Relaxed structures from a DFT study of an As vacancy near the interface of Al2O3 on Ga-terminated GaAs(001)

They can include metastable forms and reference structures, such as a clean host or a free molecule. Learned potentials proposed many of the starting structures, and made any amorphous part.

A periodic cell (Al56As47Ga56H2O95, charge +1), relaxed in r2SCAN:
256
Lattice="11.3358 0 0 0 11.3358 0 -0.0466 0.1965 31.2178" pbc="T T T"
Ga 8.687 8.7 0.168
Ga 2.589 8.82 0.236
Ga 8.18 2.742 0.262
O 1.742 4.08 0.266
Ga 5.813 5.507 0.326
Ga 0.152 11.255 0.318
Ga 5.287 0.47 0.496
Ga 2.885 2.904 0.989
As 9.839 4.286 1.391
As 1.285 7.149 1.484
As 7.089 7.264 1.493
As 4.126 10.049 1.712
As 9.923 10.057 1.748
As 1.365 1.328 1.923
As 6.993 1.457 1.886
As 4.394 4.443 1.961
Ga 8.489 5.739 2.917
Ga 11.253 2.964 2.993
Ga 2.727 5.846 3.046
Ga 5.64 8.601 3.008
Ga 11.329 8.536 3.058
Ga 8.488 0.045 3.206
Ga 5.732 2.971 3.333
Ga 2.815 11.345 3.301
As 9.9 1.553 4.528
As 1.366 4.344 4.458
As 9.883 7.123 4.45
As 4.202 7.223 4.484
As 7.034 9.958 4.536
As 4.239 1.506 4.616
As 7.169 4.435 4.581
As 1.363 9.92 4.601
Ga 11.325 0.099 5.944
Ga 2.782 2.948 5.94
Ga 5.634 5.801 5.917
Ga 11.312 5.753 5.897
Ga 8.486 8.541 5.905
Ga 5.659 0.073 5.984
Ga 8.511 2.943 5.968
Ga 2.831 8.581 5.993
As 4.234 4.351 7.346
As 9.893 9.995 7.328
As 1.446 1.483 7.398
As 7.074 1.522 7.367
As 9.927 4.341 7.367
As 1.394 7.153 7.361
As 7.042 7.202 7.377
As 4.239 10.012 7.41
Ga 8.462 0.055 8.738
Ga 0.013 2.922 8.748
Ga 8.489 5.77 8.731
Ga 5.602 2.882 8.782
Ga 2.828 5.762 8.764
Ga -0.003 8.608 8.761
Ga 5.651 8.629 8.836
Ga 2.905 0.1 8.888
As 9.932 1.432 10.152
As 1.431 4.314 10.156
As 6.998 4.381 10.164
As 4.21 7.197 10.214
As 9.906 7.161 10.152
As 1.404 10.013 10.233
As 7.095 10.049 10.243
As 4.404 1.447 10.374
Ga 8.716 3.147 11.278
Ga 0.039 5.781 11.528
Ga 2.794 2.854 11.554
Ga 5.644 5.834 11.645
Ga 8.501 8.57 11.563
Ga 2.831 8.623 11.678
Ga 11.317 11.399 11.676
Ga 6.035 0.13 12.003
As 4.115 4.377 12.915
As 9.937 4.358 12.936
As 1.377 1.537 13.049
As 1.339 7.173 13.047
As 6.988 7.305 13.045
As 9.848 9.973 13.031
As 4.305 10.064 13.071
Ga 8.45 5.784 14.207
Ga 8.1 11.317 14.165
Ga 2.858 0.145 14.419
Ga 11.228 2.923 14.448
Ga 2.72 5.707 14.465
Ga 11.268 8.603 14.51
Ga 5.485 8.599 14.645
Ga 5.182 3.204 14.667
As 9.712 1.386 15.623
As 7.012 4.421 15.572
As 9.803 7.035 15.81
As 1.553 9.969 15.776
As 1.289 4.299 15.943
As 3.959 7.158 15.922
As 4.044 1.605 16.04
As 7.055 9.963 16.039
Ga 0.118 0.173 16.924
Ga 8.228 2.825 16.864
Ga 5.596 5.808 17.061
Ga 5.809 0.377 17.233
Ga 0.124 5.982 17.323
Ga 8.178 8.017 17.336
Ga 2.274 2.731 17.625
Ga 2.6 8.593 17.707
O 6.969 1.77 17.869
O 6.633 7.159 17.939
O 0.861 7.685 17.891
H 5.043 4.692 18.016
O 1.173 1.245 18.148
O 8.714 3.661 18.407
O 11.108 10.401 18.395
O 4.28 8.412 18.628
O 4.755 11.24 18.682
O 9.387 7.995 18.85
Al 11.057 8.7 18.806
O 11.226 5.09 18.916
O 2.784 3.891 18.99
O 2.276 9.994 19.2
Al 7.516 2.425 19.49
Al 5.782 7.626 19.54
Al 1.058 11.298 19.535
Al 10.005 3.87 19.662
Al 3.986 9.761 19.786
Al 5.177 0.795 20.109
O 6.371 3.78 20.057
Al 4.355 4.05 20.074
Al 1.352 4.763 20.126
O 4.876 6.055 20.183
O 6.891 0.758 20.303
O 9.099 2.315 20.308
O 0.314 3.172 20.33
O 1.852 6.61 20.272
O 7.304 6.906 20.391
O 6.05 9.313 20.416
Al 8.847 7.68 20.581
O 11.285 8.603 20.577
O 4.323 2.242 20.686
O 10.862 11.282 20.748
O 9.026 4.918 20.836
Al 7.215 5.193 20.799
O 1.827 0.896 20.967
Al 3.436 6.694 21.033
O 3.819 8.444 21.146
O 8.709 9.361 21.104
Al 7.307 10.501 21.194
O 4.244 11.022 21.174
Al 9.712 1.131 21.347
O 3.051 4.66 21.263
Al 0.545 7.08 21.407
O 0.289 5.292 21.644
Al 10.373 9.806 21.588
Al 0.875 2.215 21.654
Al 3.35 1.196 21.823
O 9.865 7.13 22.041
O 8.547 0.237 22.214
Al 4.999 9.272 22.247
Al 9.971 5.256 22.386
O 6.741 5.201 22.513
O 10.751 1.843 22.608
O 2.153 2.731 22.801
O 6.447 10.328 22.831
O 3.526 6.553 22.903
Al 2.963 4.481 23.024
O 1.03 7.681 23.014
O 6.023 7.868 23.019
O 6.658 2.102 23.251
O 9.005 3.848 23.295
Al 5.373 6.183 23.318
O 10.737 9.695 23.315
O 3.968 0.844 23.453
Al 7.214 3.787 23.498
O 4.614 4.371 23.604
O 3.706 9.399 23.596
Al 7.645 0.343 23.751
Al 10.628 7.613 23.832
Al 2.626 7.915 23.796
Al 9.83 2.456 23.997
O 10.62 5.816 24.02
Al 7.126 8.851 24.079
O 1.476 0.685 24.274
Al 5.321 1.608 24.269
Al 0.364 10.665 24.471
Al 3.065 10.888 24.459
Al 1.529 2.564 24.613
O 2.02 4.432 24.554
O 8.233 10.183 24.556
O 8.763 7.804 24.676
O 8.749 1.39 24.832
O 11.149 3.082 24.951
O 1.746 9.682 25.016
O 6.802 4.202 25.148
O 5.285 6.279 25.071
O 6.411 0.493 25.208
Al 4.991 4.447 25.396
Al 10.862 4.801 25.399
O 4.665 2.642 25.507
O 2.312 7.176 25.469
Al 9.462 9.381 25.508
O 11.004 8.164 25.573
O 6.101 8.949 25.612
O 10.593 10.775 25.825
O 3.976 11.386 25.937
Al 2.239 5.453 26.017
Al 1.321 8.456 26.237
O 9.383 5.124 26.33
Al 5.844 7.327 26.335
Al 7.785 1.149 26.418
O 2.022 2.299 26.375
Al 5.641 10.517 26.369
Al 8.956 7.088 26.504
Al 3.698 1.723 26.604
O 3.75 4.857 26.647
Al 7.594 4.563 26.701
O 0.62 5.229 26.737
O 7.33 6.496 26.808
O 7.926 2.78 27.039
O 8.862 8.901 27.1
O 4.609 7.223 27.585
Al 10.54 11.085 27.555
O 6.679 11.486 27.612
O 9.074 0.679 27.805
Al 0.867 2.293 27.781
O 6.055 4.518 27.805
O 2.088 9.007 27.757
O 4.83 9.831 27.849
O 0.704 0.547 28.023
O 10.68 3.156 27.992
O 9.943 6.908 27.999
Al 10.406 5.167 28.104
O 4.354 1.673 28.217
Al 4.516 5.527 28.264
Al 9.018 2.652 28.429
Al 3.747 8.529 28.392
O 11.01 9.691 28.506
O 8.642 4.507 28.76
Al 9.659 8.54 28.765
Al 4.841 11.309 28.772
Al 1.429 10.347 28.917
O 1.865 2.828 29.131
O 3.055 5.361 29.139
Al 7.702 11.45 29.217
Al 6.965 4.856 29.292
O 3.031 11.285 29.299
Al 3.148 1.713 29.541
O 0.113 5.341 29.587
O 5.705 6.039 29.734
O 8.435 9.837 29.719
Al 1.724 4.565 29.805
O 8.296 1.844 29.882
O 3.525 8.471 30.073
O 6.02 11.447 30.088
H 10.793 0.967 30.411
O 9.802 7.722 30.476
O 1.181 10.134 30.706
O 6.918 4.222 30.931
O 3.959 1.968 31.063
Ga 10.875 6.259 31.141

A periodic cell (Al56As47Ga56H2O95, charge +1), relaxed in r2SCAN:
256
Lattice="11.3358 0 0 0 11.3358 0 -0.0466 0.1965 31.2178" pbc="T T T"
Ga 8.182 2.762 0.249
Ga 8.683 8.716 0.161
Ga 2.588 8.837 0.233
O 1.743 4.103 0.266
Ga 5.81 5.525 0.314
Ga 0.151 11.275 0.306
Ga 5.296 0.5 0.492
Ga 2.886 2.924 0.986
As 9.831 4.308 1.372
As 1.276 7.17 1.466
As 7.082 7.287 1.476
As 4.126 10.081 1.686
As 9.916 10.083 1.732
As 1.361 1.349 1.909
As 6.994 1.492 1.875
As 4.391 4.469 1.948
Ga 8.481 5.76 2.895
Ga 11.243 2.989 2.966
Ga 2.716 5.87 3.019
Ga 5.634 8.643 2.978
Ga 11.32 8.559 3.035
Ga 8.485 0.078 3.185
Ga 2.823 0.034 3.28
Ga 5.736 3.008 3.32
As 1.347 4.372 4.423
As 9.872 7.144 4.42
As 4.185 7.269 4.435
As 9.886 1.59 4.502
As 7.023 9.998 4.507
As 4.248 1.534 4.59
As 7.165 4.475 4.569
As 1.36 9.947 4.562
Ga 11.321 0.129 5.888
Ga 2.768 2.97 5.882
Ga 11.288 5.768 5.873
Ga 5.622 5.878 5.864
Ga 8.466 8.566 5.857
Ga 5.679 0.126 5.973
Ga 8.505 2.978 5.959
Ga 2.812 8.603 5.956
As 4.201 4.425 7.24
As 1.419 1.519 7.332
As 1.371 7.18 7.332
As 7.024 7.259 7.345
As 9.897 10.006 7.251
As 7.091 1.56 7.372
As 9.912 4.383 7.36
As 4.227 10.039 7.356
Ga 8.55 0.071 8.705
Ga 0 2.935 8.719
Ga 5.594 3.038 8.675
Ga 2.795 5.766 8.714
Ga 8.446 5.815 8.708
Ga 11.274 8.609 8.718
Ga 2.877 0.133 8.782
Ga 5.662 8.719 8.803
As 9.97 1.489 10.121
As 1.39 4.349 10.131
As 7.026 4.433 10.113
As 4.312 1.58 10.157
As 4.242 7.19 10.172
As 9.842 7.206 10.159
As 1.353 10.058 10.193
As 7.09 10.153 10.211
Ga 2.427 8.239 11.343
Ga 6.347 0.871 11.435
Ga 8.182 2.641 11.357
Ga 2.799 2.922 11.508
Ga 11.171 5.643 11.508
Ga 5.619 5.763 11.631
Ga 8.454 8.661 11.573
Ga 11.293 0.123 11.687
As 9.737 4.117 12.805
As 1.5 1.509 13.045
As 4.175 4.292 12.955
As 6.999 7.275 13.029
As 1.22 7.027 13.059
As 9.811 10.026 13.076
As 5.818 0.471 13.74
Ga 8.495 5.678 14.199
Ga 11.234 2.921 14.375
Ga 2.761 5.615 14.424
Ga 5.391 2.819 14.475
Ga 11.285 8.618 14.497
Ga 3.088 0.342 14.608
Ga 8.206 11.164 14.592
Ga 5.788 8.325 14.932
As 6.997 4.331 15.519
As 9.811 1.399 15.721
As 1.706 9.959 15.719
As 9.825 6.997 15.8
As 1.297 4.263 15.936
As 3.943 7.111 15.914
As 4.066 1.803 16.287
As 7.133 9.842 16.36
Ga 0.229 0.149 16.933
Ga 8.262 2.847 16.889
Ga 5.62 5.69 17.027
Ga 5.796 0.398 17.311
Ga 0.161 5.958 17.309
Ga 8.23 7.857 17.439
Ga 2.27 2.738 17.71
Ga 2.623 8.609 17.738
O 7.034 1.744 17.892
O 0.906 7.665 17.886
H 4.95 4.645 17.98
O 6.643 7.01 17.968
O 1.182 1.227 18.207
O 8.706 3.696 18.435
O 11.172 10.342 18.366
O 4.315 8.408 18.622
Al 11.101 8.654 18.826
O 4.755 11.236 18.752
O 11.239 5.09 18.916
O 9.453 7.89 18.906
O 2.75 3.93 19.052
O 2.311 9.975 19.224
Al 7.523 2.427 19.51
Al 5.779 7.589 19.539
Al 1.074 11.27 19.561
Al 10.009 3.887 19.677
Al 4.033 9.752 19.809
O 6.367 3.775 20.068
Al 4.346 4.057 20.112
Al 1.35 4.776 20.141
Al 5.177 0.798 20.173
O 4.874 6.031 20.191
O 6.894 0.763 20.332
O 9.104 2.33 20.327
O 1.866 6.616 20.295
O 0.312 3.179 20.352
O 7.297 6.91 20.417
O 6.05 9.31 20.414
Al 8.856 7.646 20.622
O -0.016 8.61 20.601
O 4.311 2.245 20.724
O 10.855 11.271 20.721
O 9.029 4.943 20.85
Al 7.211 5.19 20.808
O 1.824 0.878 20.999
Al 3.447 6.678 21.067
O 8.718 9.345 21.091
O 3.846 8.426 21.157
Al 7.316 10.486 21.194
O 4.249 11.013 21.225
Al 9.721 1.127 21.342
O 3.066 4.676 21.312
Al 0.566 7.088 21.431
Al 10.374 9.806 21.59
Al 0.88 2.215 21.665
O 0.289 5.303 21.65
Al 3.34 1.193 21.863
O 9.877 7.138 22.074
O 8.566 0.218 22.212
Al 5.009 9.267 22.27
Al 9.98 5.259 22.403
O 6.741 5.196 22.523
O 10.759 1.825 22.613
O 2.162 2.724 22.815
O 6.464 10.321 22.835
O 3.545 6.56 22.938
O 1.045 7.678 23.04
O 6.037 7.864 23.039
Al 2.978 4.476 23.061
O 6.67 2.102 23.254
O 9.02 3.845 23.296
Al 5.386 6.181 23.347
O 10.749 9.697 23.316
O 3.977 0.852 23.486
Al 7.228 3.786 23.506
O 4.626 4.368 23.641
O 3.72 9.398 23.617
Al 7.656 0.334 23.749
Al 10.64 7.61 23.847
Al 2.638 7.919 23.826
Al 9.839 2.449 23.998
O 10.635 5.812 24.033
Al 7.14 8.847 24.095
O 1.489 0.68 24.287
Al 5.339 1.615 24.283
Al 0.375 10.66 24.474
Al 3.078 10.886 24.482
Al 1.535 2.555 24.625
O 2.016 4.429 24.571
O 8.247 10.18 24.56
O 8.773 7.801 24.688
O 8.757 1.385 24.83
O 11.155 3.072 24.958
O 1.756 9.676 25.025
O 5.307 6.278 25.098
O 6.422 0.487 25.208
O 6.829 4.209 25.154
Al 5.019 4.446 25.432
Al 10.876 4.793 25.406
O 4.698 2.64 25.536
O 2.317 7.175 25.493
Al 9.474 9.384 25.516
O 11.012 8.168 25.583
O 6.116 8.951 25.627
O 10.604 10.777 25.827
Al 2.244 5.452 26.033
O 3.986 11.385 25.959
O 9.397 5.129 26.331
Al 1.326 8.458 26.255
Al 7.795 1.149 26.417
O 2.036 2.301 26.382
Al 5.862 7.333 26.356
Al 5.654 10.519 26.383
Al 8.969 7.092 26.511
Al 3.712 1.726 26.617
Al 7.616 4.567 26.711
O 3.753 4.854 26.657
O 0.626 5.223 26.749
O 7.347 6.501 26.83
O 7.934 2.78 27.034
O 8.868 8.906 27.105
O 4.611 7.23 27.587
Al 10.55 11.093 27.556
O 6.692 11.492 27.612
O 9.086 0.688 27.803
Al 0.874 2.301 27.785
O 6.052 4.523 27.789
O 2.099 9.017 27.767
O 4.844 9.834 27.865
O 0.713 0.556 28.023
O 10.685 3.162 27.994
O 9.959 6.916 28
Al 10.413 5.173 28.102
O 4.364 1.68 28.23
Al 4.511 5.536 28.264
Al 9.025 2.653 28.425
Al 3.756 8.535 28.401
O 11.019 9.697 28.501
O 8.636 4.514 28.741
Al 9.666 8.55 28.765
Al 4.841 11.314 28.785
Al 1.434 10.357 28.918
O 1.87 2.84 29.134
O 3.043 5.385 29.131
Al 7.706 11.461 29.217
Al 6.96 4.866 29.279
O 3.034 11.296 29.306
Al 3.151 1.725 29.545
O 0.109 5.347 29.587
O 5.698 6.046 29.72
O 8.441 9.851 29.713
Al 1.722 4.579 29.805
O 8.299 1.855 29.877
O 3.536 8.478 30.082
O 6.028 11.461 30.09
H 10.799 0.985 30.393
O 9.799 7.736 30.472
O 1.179 10.148 30.703
O 6.917 4.24 30.919
O 3.965 1.993 31.061
Ga 10.872 6.274 31.134

A periodic cell (Al56As47Ga56H2O95, charge +2, net moment 1 μB), relaxed in r2SCAN:
256
Lattice="11.3358 0 0 0 11.3358 0 -0.0466 0.1965 31.2178" pbc="T T T"
Ga 8.173 2.754 0.245
Ga 8.675 8.709 0.156
Ga 2.584 8.829 0.229
O 1.732 4.097 0.274
Ga 5.802 5.518 0.308
Ga 0.143 11.264 0.3
Ga 5.29 0.492 0.488
Ga 2.879 2.915 0.982
As 9.824 4.301 1.367
As 1.269 7.162 1.464
As 7.073 7.28 1.472
As 4.12 10.072 1.685
As 9.908 10.074 1.73
As 1.351 1.34 1.903
As 6.986 1.484 1.877
As 4.383 4.462 1.944
Ga 8.472 5.752 2.881
Ga 11.235 2.983 2.951
Ga 2.706 5.86 3.008
Ga 11.31 8.55 3.026
Ga 5.625 8.631 2.968
Ga 8.476 0.068 3.178
Ga 2.811 0.024 3.268
Ga 5.725 3.001 3.312
As 1.335 4.364 4.418
As 9.861 7.134 4.415
As 4.177 7.257 4.43
As 9.879 1.584 4.493
As 7.015 9.984 4.502
As 4.229 1.528 4.583
As 7.156 4.468 4.559
As 1.349 9.938 4.554
Ga 5.612 5.862 5.849
Ga 8.456 8.55 5.847
Ga 5.662 0.114 5.947
Ga 11.309 0.121 5.868
Ga 2.749 2.963 5.874
Ga 8.498 2.974 5.94
Ga 11.28 5.762 5.862
Ga 2.8 8.592 5.94
As 4.187 4.415 7.235
As 9.891 9.995 7.237
As 1.395 1.51 7.333
As 7.075 1.554 7.345
As 1.361 7.173 7.326
As 7.015 7.233 7.344
As 4.215 10.03 7.339
As 9.902 4.374 7.356
Ga 5.582 3.018 8.649
Ga 8.527 0.065 8.657
Ga 11.319 2.937 8.719
Ga 2.784 5.762 8.701
Ga 8.451 5.803 8.71
Ga 11.265 8.602 8.706
Ga 2.852 0.112 8.755
Ga 5.635 8.692 8.772
As 9.94 1.452 10.113
As 4.278 1.576 10.138
As 1.383 4.345 10.13
As 6.982 4.425 10.113
As 4.226 7.188 10.164
As 9.837 7.205 10.16
As 1.348 10.052 10.182
As 7.101 10.113 10.163
Ga 6.279 0.772 11.334
Ga 8.27 2.744 11.343
Ga 2.429 8.249 11.347
Ga 2.809 2.948 11.514
Ga 11.194 5.669 11.506
Ga 5.604 5.786 11.636
Ga 8.458 8.66 11.581
Ga 11.278 0.094 11.67
As 9.749 4.17 12.829
As 1.414 1.567 13.002
As 4.18 4.31 12.961
As 6.99 7.294 13.026
As 1.238 7.031 13.065
As 9.844 10.006 13.073
As 6.141 0.64 13.7
Ga 8.482 5.717 14.208
Ga 11.226 2.979 14.404
Ga 2.782 5.64 14.436
Ga 5.446 2.879 14.46
Ga 11.269 8.591 14.493
Ga 8.342 11.233 14.579
Ga 2.723 0.461 14.729
Ga 5.81 8.36 14.935
As 7 4.387 15.545
As 1.651 9.923 15.748
As 9.852 1.451 15.768
As 9.826 7.001 15.811
As 1.324 4.288 15.946
As 3.95 7.166 15.905
As 4.097 1.782 16.212
As 7.189 9.888 16.313
Ga 8.249 2.879 16.897
Ga 0.217 0.168 16.973
Ga 5.615 5.748 17.036
Ga 5.817 0.384 17.304
Ga 0.165 5.965 17.325
Ga 8.233 7.89 17.443
Ga 2.302 2.735 17.708
Ga 2.623 8.603 17.793
O 7.019 1.766 17.877
O 0.903 7.678 17.891
H 4.935 4.693 17.958
O 6.647 7.054 17.971
O 1.224 1.222 18.212
O 8.707 3.711 18.442
O 11.177 10.353 18.389
O 4.319 8.405 18.627
O 4.761 11.251 18.737
Al 11.097 8.663 18.842
O 11.25 5.088 18.92
O 9.451 7.904 18.906
O 2.783 3.923 19.042
O 2.327 9.973 19.234
Al 7.526 2.425 19.511
Al 5.789 7.593 19.56
Al 1.092 11.271 19.586
Al 10.019 3.882 19.684
Al 4.063 9.755 19.819
O 6.37 3.776 20.064
Al 4.359 4.057 20.131
Al 5.182 0.808 20.168
Al 1.364 4.774 20.154
O 4.877 6.029 20.197
O 6.9 0.768 20.317
O 9.119 2.316 20.306
O 0.329 3.176 20.35
O 1.871 6.621 20.296
O 7.306 6.902 20.419
O 6.064 9.317 20.39
Al 8.859 7.649 20.63
O -0.013 8.611 20.608
O 4.319 2.249 20.732
O 10.868 11.27 20.736
Al 7.222 5.183 20.815
O 9.038 4.93 20.856
O 1.836 0.878 21.007
Al 3.451 6.683 21.074
O 8.722 9.347 21.095
O 3.871 8.427 21.158
Al 7.319 10.489 21.193
O 4.26 11.019 21.216
Al 9.727 1.127 21.346
O 3.057 4.672 21.31
Al 0.567 7.085 21.439
Al 10.377 9.806 21.603
Al 0.887 2.214 21.673
O 0.295 5.299 21.652
Al 3.35 1.195 21.872
O 9.882 7.133 22.073
O 8.566 0.221 22.209
Al 5.012 9.262 22.295
Al 9.985 5.253 22.411
O 6.745 5.189 22.524
O 10.761 1.832 22.613
O 2.17 2.719 22.82
O 6.464 10.319 22.829
O 3.545 6.56 22.938
O 1.047 7.675 23.044
O 6.044 7.859 23.041
Al 2.976 4.474 23.065
O 6.67 2.096 23.255
O 9.021 3.84 23.301
O 10.752 9.693 23.325
Al 5.388 6.175 23.351
O 3.983 0.84 23.489
Al 7.229 3.779 23.511
O 4.626 4.368 23.637
O 3.72 9.393 23.624
Al 7.658 0.328 23.751
Al 2.636 7.914 23.838
Al 10.643 7.606 23.855
Al 9.841 2.445 24.005
O 10.638 5.808 24.036
Al 7.152 8.83 24.105
O 1.49 0.676 24.291
Al 5.343 1.606 24.288
Al 0.378 10.656 24.484
Al 3.078 10.883 24.49
Al 1.538 2.552 24.633
O 2.017 4.426 24.574
O 8.252 10.171 24.554
O 8.774 7.794 24.691
O 8.758 1.379 24.832
O 11.157 3.068 24.963
O 1.758 9.67 25.033
O 5.304 6.274 25.1
O 6.426 0.478 25.21
O 6.824 4.204 25.155
Al 5.015 4.442 25.432
Al 10.876 4.788 25.412
O 4.695 2.636 25.533
O 2.316 7.169 25.5
Al 9.476 9.38 25.522
O 11.012 8.165 25.589
O 6.119 8.944 25.629
O 10.603 10.775 25.833
Al 2.243 5.446 26.038
O 3.989 11.381 25.964
O 9.396 5.124 26.335
Al 1.326 8.452 26.264
Al 7.795 1.145 26.42
O 2.037 2.296 26.388
Al 5.859 7.326 26.361
Al 5.656 10.511 26.385
Al 8.967 7.085 26.515
Al 3.714 1.723 26.62
Al 7.613 4.561 26.711
O 3.752 4.847 26.661
O 0.625 5.218 26.755
O 7.345 6.493 26.832
O 7.935 2.776 27.036
O 8.865 8.9 27.107
O 4.608 7.222 27.59
Al 10.549 11.091 27.561
O 6.689 11.488 27.616
O 9.083 0.683 27.809
Al 0.874 2.297 27.79
O 6.053 4.516 27.794
O 2.099 9.01 27.774
O 4.846 9.825 27.867
O 0.714 0.551 28.029
O 10.685 3.157 27.998
O 9.958 6.91 28.004
Al 10.413 5.166 28.104
O 4.364 1.675 28.233
Al 4.512 5.527 28.267
Al 9.024 2.649 28.428
Al 3.758 8.527 28.406
O 11.018 9.692 28.504
O 8.639 4.507 28.751
Al 9.665 8.544 28.764
Al 4.842 11.307 28.783
Al 1.435 10.353 28.918
O 1.868 2.832 29.143
O 3.053 5.369 29.148
Al 7.705 11.456 29.217
Al 6.962 4.862 29.28
O 3.036 11.287 29.31
Al 3.151 1.717 29.546
O 0.112 5.343 29.589
O 5.704 6.047 29.719
O 8.438 9.845 29.715
Al 1.722 4.571 29.81
O 8.297 1.849 29.881
O 3.539 8.465 30.088
O 6.027 11.454 30.093
H 10.784 0.974 30.393
O 9.795 7.731 30.475
O 1.177 10.141 30.704
O 6.908 4.233 30.922
O 3.96 1.985 31.066
Ga 10.867 6.269 31.128
